DFT results

We ran HSE06 on r2SCAN geometries on an O atom (bonded to 3 In and 1 Ga; 3.95 Å from the defect) at interstitial H (charge -1; as a hydroxyl; nearest metals Ga at 2.5 Å, In at 2.6 Å, In at 2.7 Å, Ga at 2.8 Å and In at 3.5 Å) in amorphous In-Ga oxide (In:Ga = 2:1) (remark: such values missed their lab check; a learned potential made the glass; it may ionize in a larger cell; metals trap two of the electrons, and in HSE06 such forms are almost never as stable as charge +1) and found that its quadrupole coupling C_Q of ¹⁷O is 2.38 MHz.
We ran RPBE//rev-vdW-DF2 on CH₃C(CH)OH(a) → CH₃C(CH)O(a) + H(a) on the Ir(100) facet (remark: not checked against measurements) and found that its reaction energy (each species adsorbed separately) is -0.62 eV.
When an In atom (bonded to 5 O; to 6 O without the defect; 2.33 Å from the defect) at an O vacancy holding one H (charge -1; as H on metal; the missing O was bonded to 3 In and 1 Ga; nearest metals Ga at 1.6 Å, In at 1.8 Å, In at 2.3 Å, In at 2.7 Å and In at 3.4 Å) in amorphous mixed oxide of indium, gallium and zinc in the atomic proportions 3:1:1 is calculated with DFT (r2SCAN) (remark: such values missed their lab check, which had only other elements; a learned potential made the glass; metals trap two of the electrons, and in HSE06 such forms are almost never as stable as charge +1), the quadrupole coupling C_Q of ¹¹⁵In is -130 MHz and the field-gradient asymmetry η is 0.54.
We ran DFT (r2SCAN) on H interstitial in an amorphous Sn-Zn mixed oxide (Sn:Zn = 1:2 by moles of metal) (154-atom model no. 6, E_F = E_CBM, chemical potential from ½H₂) (remark: a learned potential made the glass; not checked against measurements) and found that its formation energy at the most stable site (charge +1) is -1.16 eV, its formation energy at the most stable site (charge -1, counting only the hydride at -1) is 0.69 eV and its formation energy at the most stable site (charge -1, as a hydroxyl beside two trapped electrons) is 0.12 eV.
When an O atom (neighbours Ga at 1.90 Å (which has 4 O), Zn at 1.97 Å (4 O), Zn at 2.03 Å (3 O), In at 2.17 Å (5 O); 2.61 Å from the defect) at an O vacancy (charge 0; the missing O was bonded to 1 Ga and 3 Zn; nearest metals Ga at 1.6 Å, Zn at 1.7 Å, Zn at 1.8 Å, Zn at 2.7 Å and Zn at 3.0 Å) in amorphous mixed oxide of indium, gallium and zinc in the atomic proportions 1:3:6 (broadening = 1 eV, energy calibrated to expt. ZnO peak) is calculated with LAK with a full core hole on r2SCAN geometries (remark: such values missed their lab check; a learned potential made the glass), the onset of the O K-edge absorption (where the cross-section reaches 0.25 Mb) is 532.51 eV, the centroid of the O K-edge absorption (over 528 to 548 eV) is 538.72 eV, the peak energy of the O K-edge absorption (1st of 2 peaks) is 534.2 eV and the peak energy of the O K-edge absorption (2nd of 2 peaks) is 539.5 eV.
When H₃PO₄ attack on a Si(OH)₂F-OSiH₃ cluster representing SiO₂ with Si–O bond rupture in aqueous medium (4 extra explicit H2O, [etchant] = 1 M, associative pathway) is calculated with PBE0-D3(BJ)/SMD//B3LYP-D4 (remark: this method missed its lab check), the Gibbs energy barrier at 25 °C (largest rise from the reactants or any minimum reached first) is 59.5 kJ/mol and the log10 of the Eyring rate per bond in s⁻¹ (25 °C, 1 mol/L of etchant) is 2.4.
We ran ωB97M-V/SMD//B3LYP-D4 on the aqueous cleavage of the Si-C bond of SiF3-C6H5 (a cluster model of a low-k film, as made or after a plasma) by OH⁻ (3 further explicit waters, etchant at 1 mol/L, associative path) (remark: this method missed its lab check) and found that its gas-phase electronic part of the Gibbs energy barrier at 25 °C is 143.2 kJ/mol, its continuum solvation part of the Gibbs energy barrier at 25 °C is -6.1 kJ/mol, its zero-point part of the Gibbs energy barrier at 25 °C is -10.5 kJ/mol, its thermal enthalpy part of the Gibbs energy barrier at 25 °C is -4.3 kJ/mol and its entropic (-TΔS) part of the Gibbs energy barrier at 25 °C is 9.6 kJ/mol.
We ran DFT (r2SCAN) on an O atom (bonded to 2 Ga and 1 Zn; 2.77 Å from the defect) at an O vacancy with one H 2.4 Å away (charge -1; as H on metal; the missing O was bonded to 3 Ga; the metals nearest to the vacant site are Ga at 1.5 Å, Ga at 1.7 Å, Ga at 2.1 Å, Ga at 3.1 Å and Zn at 3.4 Å) in non-crystalline Ga-Zn oxide of metal composition Ga:Zn = 5:1 (remark: such values missed their lab check; a learned potential made the glass; metals trap two of the electrons) and found that its quadrupole coupling C_Q of ¹⁷O is 5.46 MHz and its field-gradient asymmetry η is 0.45.